First-principles data

(112̄0)-oriented rhombohedral YLuO₃ surface in R3c, #161, 5.7 Å thick | r2SCAN+D3(BJ) | E_vac − E_CBM: 1.75 eV
ScInS₃, substitutional lanthanum on the scandium site in a sheet, 1 out of 4 | DFT (PBEsol) (remark: doubtful) | E_vac − E_CBM: 4.48 eV
(101̄0)-oriented hexagonal Cd₂ZnS₃ surface in P6₃mc, #186, 3.5 Å thick | DFT (r2SCAN) | E_vac − E_CBM: 3.41 eV
(100)-oriented tetragonal Fr₄OCl₂ surface in I4/mmm, #139, 5.8 Å thick | DFT (r2SCAN) | E_vac − E_CBM: 0.90 eV